LDA gives Sc-doped tetragonal (P42/nmc) Hf0.5Zr0.5O2 with Sc on 6.25% of cation sites and compensating vacancies on 1.56% of O sites (coherent with the (001) plane of the polar phase at -2% biaxial strain, in its own most stable orientation, one SQS supercell (Hf15Zr15Sc2O63)) (remark: the same calculation in r2SCAN+rVV10 missed its lab check) a ⟨ε^S⟩, static relative permittivity of 36.4, a static permittivity normal to the film at fixed strain, with its fourfold axis in the film's plane of 47.3, a smallest eigenvalue of the static εr tensor at zero strain change of 20.3, a middle principal static relative permittivity at fixed strain of 40.1 and a largest eigenvalue of the static dielectric tensor at fixed strain of 48.7.
B2GP-PLYP-D3(BJ)//ωB97X-D3(BJ) predicts that the gas-phase dissociative electron attachment e⁻ + AlMe2Br → AlMeBr⁻ + CH3 (remark: not checked against measurements) has a 0 K thermochemical threshold energy of 1.88 eV.
HSE predicts that hexagonal ZrIr3B4 (space group P63/m) (structure optimized with r2SCAN) has a G/A (ballistic) across (0001) of 0.529 ×10¹⁵ S/m², a G/A (ballistic) across (10-10) of 0.288 ×10¹⁵ S/m², a G/A (ballistic) across (11-20) of 0.289 ×10¹⁵ S/m² and a G/A (ballistic) across (10-11) of 0.489 ×10¹⁵ S/m².
LAK on r2SCAN geometries predicts that an O atom (bonded to 1 In, 1 Ga and 1 Zn; 3.79 Å from the defect) at an O vacancy holding one H (charge -1; as H on metal; the missing O was bonded to 1 In, 1 Ga and 1 Zn; nearest metals Ga at 1.8 Å, Zn at 2.1 Å, In at 2.3 Å, Zn at 2.9 Å and Zn at 3.2 Å) in low-density amorphous InGaZnO4 (5.24 g/cm³) (remark: such values missed their lab check; a learned potential made the glass; it may ionize in a larger cell; metals trap two of the electrons, and in HSE06 such forms are almost never as stable as charge +1) has a ¹⁷O quadrupolar coupling constant C_Q of -2.93 MHz.
DD-RSH-CAM predicts that interstitial Pt in zinc-blende InAs (space group F-43m) (remark: a lower state may be missing; this method missed its lab check on levels) has a zero-phonon line (ZPL) for electron capture at q = +1 of 0.27 eV, a reorganization energy for electron capture by the q = +1 defect of 0.15 eV, a mean phonon energy Eph for capture of an electron by the +1 charge state of 19 meV, a HR factor S, lower limit (e⁻ capture, charge state +1) of 7.9 and a classical activation energy for non-radiative electron capture by a centre of charge +1 of 0.03 eV.
transition-state theory on r2SCAN+rVV10 (no better than guessing on published processes) gives the initial uptake of dicarbonyl(methylcyclopentadienyl)(nitrosyl)molybdenum after the inhibitor butanethiol (100 Pa; a full layer wherever it stays) on bare TiN(100) against amorphous SiO2 terminated by 4.1 OH per nm² (P_prec = 10 Pa) (remark: this method missed its lab check on sticking probabilities; first steps on ideal surfaces, not a film's selectivity; one patch of a glass that a learned potential made; the slab has a lower form; this approach missed its lab check on selectivity; uptake on TiN(100) may be too low) a lg of the uptake rate on TiN(100) relative to that on SiO2, at 150 °C of -39.4, a lg of the uptake rate on TiN(100) relative to that on SiO2, at 250 °C of -32.3 and a lg of the uptake rate on TiN(100) relative to that on SiO2, at 350 °C of -27.5.
HSE06 on r2SCAN geometries gives P-4m2 Si3Ge doped with 1.5×10²¹ cm⁻³ Bi (12.5% of the Ge sites) (ordered alloy phase, periodic dopants in the neutral charge state, undoped r2SCAN lattice vectors, spin-orbit effects omitted) (remark: not checked against measurements) an energy of the conduction valley at 0.33 of the way from Γ to Z relative to the band edge (undoped host) of 0.180 eV and a change on doping in the energy of the conduction valley at 0.33 of the way from Γ to Z relative to the band edge of 0.242 eV.
RPBE//rev-vdW-DF2 predicts that the dissociation of adsorbed BC into adsorbed B and C on the (111) surface of rhodium has an activation energy from the adsorbed reactant of 0.87 eV.
LDA on PBEsol geometries gives the amorphous phase of RhAl (melted and then quenched) (remark: a learned potential made the glass) an electronic density of states at the Fermi energy of 0.45 states/(eV atom) and an energy above the Pm-3m crystal of 0.370 eV/atom.
PBEsol on HSE06 geometries predicts that a manganese-on-silicon substitution in 4H-SiC (space group P63mc) (4H polytype, charge -2, spin 5/2, on the hexagonal site of Si, about C3v symmetry, nucleus: Si with 4 C at 1.82 to 1.90 Å, 3.08 Å from the atom with the most spin, mean of 3 alike) has a local spin population from Voronoi analysis of 0.025 electrons.
r2SCAN+rVV10 predicts that the etch step *HfF5 + *O + HF(g) + H2O(g) → *HfF5-F + *O-H + H2O(g) (HF splitting its H-F bond over HfF5 and O, with H2O as the proton's relay) on amorphous HfO2 surface with an F coverage of 6.7 nm⁻² (at a site where one Hf atom starts bonded to F at 1.89, F at 2.06, F at 2.09, F at 2.15, F at 2.16, O at 1.96 Å, 1.19 nm² cell) (remark: not checked against measurements; one patch of a glass that a learned potential made; one site of one small amorphous model; the surface is metastable, as it has a lower form) has an E_coads of both molecules before reaction (negative if bound) of -2.04 eV, a ΔE_rxn (separated reactants → separated products) of -0.58 eV, a minimum ΔE_rxn over the sites sampled (separated reactants → separated products) of -0.89 eV and a reaction energy before product desorption, relative to the separated reactants of -1.58 eV.
transition-state theory on optB88-vdW//r2SCAN+rVV10 gives the reaction O-H* + MoCp2H2 → O-MoH2(C5H5)* + CpH (MoCp2H2 = bis(cyclopentadienyl)dihydridomolybdenum) on amorphous WO3 with 4.1 OH per nm² (a model of tungsten's native oxide) (1.46 nm² cell, gas at 10 Pa) (remark: r2SCAN+rVV10 missed its lab check on sticking probabilities; one patch of a glass that a learned potential made) an Ea(from adsorbed state, 250 °C) in the Arrhenius rate law of 0.86 eV, a base-10 logarithm of the unimolecular rate constant from the adsorbed state in s⁻¹ at 250 °C of 4.1, a log10 of the reverse rate constant in s⁻¹ at 250 °C of 10.7 and a log10 of the reaction probability at 250 °C of -2.9.